With GGA-PBEsol, we obtain for tetragonal Co2 Nb2 Ti1 W1 (#107) (remark: doubtful: the cell and its end members may not have kept one structure) a mixing enthalpy with respect to P4/mmm Ti₃WCo₂ and P4/mmm Nb₃WCo₂ of -8.445 meV atom⁻¹.